## a 4-atom Rh cluster on α-cristobalite SiO2(101) with 2.4 OSiMe3 and 2.4 OH per nm², lowest form found, unreacted with the surface
rev-vdW-DF2 results
remark: the same calculation in r2SCAN+rVV10 missed its lab check; may include a change of the surface itself; an atom lies within the surface; rests on an intact structure that is metastable against reacting with the surface
reaction energy for dissociation into adsorbed fragments of 2 and 2 atoms: 2.62 eV

## supported Cu_4 cluster on bare InP(110), minimum-energy configuration found, non-reacted with the surface
DFT-PBEsol results
remark: the same calculation in r2SCAN+rVV10 missed its lab check; an atom lies within the surface; includes a change of depth between the clusters; rests on an intact structure that is metastable against reacting with the surface
reaction energy for dissociation into adsorbed fragments of 2 and 2 atoms: 0.54 eV